First-principles data

We ran LAK on r²SCAN geometries on an O atom (bonded to 1 In, 1 Ga and 1 Zn; to 2 In, 1 Ga and 1 Zn without the defect; 3.51 Å from the defect) at interstitial H (charge -1; as a hydroxyl; nearest metals Zn at 2.5 Å, Zn at 2.6 Å, Ga at 2.7 Å, Zn at 2.8 Å and Ga at 3.2 Å) in amorphous InGaZnO4 generated with a cooling rate of 3 K/ps (remark: such values missed their lab check; a learned potential made the glass; metals trap two of the electrons, and in HSE06 such forms are almost never as stable as charge +1; includes a lasting rearrangement of the glass) and found that its oxygen-17 quadrupolar coupling C_Q is 4.34 MHz.